Simulation summary

Formula, Symmetry, System, Theory, Remark, Result
the aqueous cleavage of the Si-Ge bond of SiH3-GeH3 (a cluster model of SiGe) by water, -, "3 further explicit waters, in pure water, an alternative to the lowest path found, associative path", PBE0-D3(BJ)/SMD//B3LYP-D4, "this method missed its lab check; rough, as a constrained structure stands in for a saddle; ωB97M-V's barriers for Ge and SiGe are far above those from measured etch rates", Gibbs free energy barrier at 25 °C (largest rise from the reactants or any preceding minimum) 123.9 kJ/mol
GaP(001)-2×2:H, -, "reaction Al(CH3)3(g) + H* → Al(CH3)2* + CH4(g) (exchange with a surface group; the molecule's C atom bonds to the surface group's H atom, and the rest of the molecule stays on the surface) at a surface P atom, one H on each dimer, 1.18 nm² cell", r2SCAN+rVV10, not checked against measurements, activation energy with respect to the adsorbed reactant 0.83 eV; energy of the transition state above the separated reactants -0.21 eV; barrier for the back reaction of the adsorbed products 0.93 eV
"OH/H-terminated Ge(100)-(2×1) (one of each per dimer, all OH on the same side of the dimer row)", -, "band of the scissor of CH2 bonded to C and N (mixed with the antisymmetric deformation of CH3 bonded to C; antisymmetric deformation of CH3 bonded to N; 3 modes per cell) at the reacting site after the step O-H* + Hf(NEtMe)4 → O-Hf(NEtMe)3* + HNEtMe, 1.3 nm² cell", PBEsol, not checked against measurements; the product may have lower forms, infrared intensity per cell for polarization perpendicular to the surface 0.6 km/mol
diamond cubic Si, Fd-3m, Sr on Si's site, DD-RSH-CAM, -, "shortest Sr–Si bond length, q = +1 2.81 Å; distance of the Sr atom from the lattice site, charge +1 1.18 Å; shortest Sr–Si bond length, q = 0 2.82 Å; distance of the Sr atom from the lattice site, charge 0 1.20 Å; shortest Sr–Si bond length, q = -1 2.95 Å; distance of the Sr atom from the lattice site, charge -1 1.21 Å"
"a-SiOₓ, x = 1.5, with a single Sn interstitial", -, "charge +2, mean over cells' lowest sites", r²SCAN, this method missed its lab check; the glass is a bond-switching model, d_NN of Sn 2.30 Å
gaseous Si(SiCl3)Cl⁻, -, "doublet, anion of: chloro(trichlorosilyl)silicon", ωB97X-D3(BJ), -, silicon–silicon distance 2.318 Å; Si–Cl interatomic distance (central atom to ligand) 2.192 Å; Cl-Si-Si angle (at the central atom) 91 degrees
gas-phase ion-pair formation e⁻ + SnMeCl2 → SnCl2⁻ + CH3⁺ + e⁻, -, -, r2SCAN-D4//ωB97X-D3(BJ), not checked against measurements, reaction threshold energy from thermochemistry at 0 K 9.41 eV
"HNEt2 adsorbed on Si0.5Ge0.5(100)-(2×1), with one H on each dimer atom", -, "coverage 0.82 per nm², intact", r2SCAN+rVV10, one random arrangement of the alloy, closest-contact distance between adsorbate H and surface H atoms not bonded to each other 2.18 Å